Tl3Pa2PuTe6 in C2/m was studied in r2SCAN+rVV10, where its average atomic basin volume of thallium from Bader analysis equals 31.8 Å^3, its average atomic basin volume of protactinium from Bader analysis equals 24.3 Å^3, its average atomic basin volume of plutonium from Bader analysis equals 24.1 Å^3 and its average atomic basin volume of tellurium from Bader analysis equals 41.1 Å^3.